Simulation summary

Formula  Space group  Case  Method  Remark  Result
Hf4ZrTiN4O6  Cm  -  r2SCAN  -  Ti–neighbour distance averaged over the 6 closest atoms 2.075 Å; Zr–neighbour distance averaged over the 6 closest atoms 2.156 Å
Sc3NiGa3Si2  P31m  neutral V_Si, 27-atom cell  v2-sregTM  -  mean density of states in a window of roughly ±0.4 eV centred on E_F 0.434 states/eV per atom
BeCd4S5  I-4  -  PBEsol  -  average volume per atom 22.1 Å³/atom
Ba2SnBi2  P4/mbm  (100) surface, 8.4 Å film  HSE06  -  theoretical band gap E_g 0.00 eV
Fe3Co2Ni(11-20) surface  P3m1  3.7 Å film  HSE06  not the ground state; doubtful: the cells may be in different spin or electronic states, so their differences needn't come from the stated change  mean density of states in a window of roughly ±0.2 eV centred on E_F 0.236 states/eV per atom; spin polarization P close to the Fermi level -20.27 %
Fe5Ni6Ge  Immm  -  r2SCAN  -  magnetization M 1.50 Bohr magnetons per atom
rutile-type IrO2(101) surface  -  10.3 Å film  HSE06  -  mean density of states in a window of roughly ±0.2 eV centred on E_F 0.352 states/eV per atom
Ga3Al2As5  I-4m2  (100) surface, 6.0 Å film  r2SCAN  -  mean distance to the closest neighbouring atom 2.439 Å; film thickness measured between the outermost atomic centers 4.489 Å; shortest interatomic contact 2.415 Å
ZrTi3Fe4  P4/mmm  neutral Zr_Fe, 32-atom cell, from the pure elements  r2SCAN  -  formation energy 2.94 eV
Sc4Os7Ge6  Im-3m  neutral V_Os (6-fold site), 34-atom cell, from the pure elements  BEEF-vdW  doubtful: it includes the strain energy of another functional's geometry  formation energy 1.81 eV
Ag2CrO2  -  film with its surfaces parallel to the (10-10) planes, about 10 Å thick, with Na for the outermost Ag  HSE06  -  electron work function 3.21 eV
Al2BP2As  P3m1  Sn substituting for Al (site 4 of 4), 1 in 16  r2SCAN  doubtful  substitution energy 2.33 eV